Calculations on Tl2VF6 (Fm-3m, No. 225) with PBEsol (remark: doubtful: the average over energy may be far from the value at the Fermi level itself, and can even change the other way) yield an electronic density of states near the Fermi level (within about 0.2 eV) of 0.871 states/eV per atom.

Calculations on ordered Ba0.5Sr0.5Au (P4/mmm, No. 123) with LAK yield an electronic density of states near the Fermi level (within about 0.2 eV) of 0.800 states/eV per atom.

Calculations on Ba3Li2Zn (P4/mmm, No. 123) with r2SCAN+D4 yield an electronic density of states near the Fermi level (within about 0.2 eV) of 1.096 states/eV per atom.

Calculations on NiTe (Cmcm) (on the lattice of PtTe) with LDA yield an electronic density of states near the Fermi level (within about 0.2 eV) of 0.812 states/eV per atom and a mean Fermi velocity ⟨vF⟩ of 3.803 10⁵ m/s.

With LDA (VWN), we obtain for BaAg2Si2 (I4/mmm, No. 139) (biaxial ε∥ = -2%, (110) plane) an electronic density of states near the Fermi level (within about 0.2 eV) of 0.380 states/eV per atom.

With vdW-DF3-opt2, we obtain for Hf2AlSi2 (Immm, No. 71) (biaxial ε∥ = -1.6%, (010) plane) an electronic density of states near the Fermi level (within about 0.2 eV) of 0.394 states/eV per atom.

With LDA, we obtain for Mn3Co4Ge2 (P-3m1, No. 164) an electronic density of states near the Fermi level (within about 0.2 eV) of 0.675 states/eV per atom, a spin polarization around the Fermi energy of 9.27 % and a maximum spin magnetic moment on a single atom of 2.884 μB.

Calculations on Y2MoAl3 (R-3m, No. 166) with rSCAN yield an electronic density of states near the Fermi level (within about 0.2 eV) of 0.737 states/eV per atom.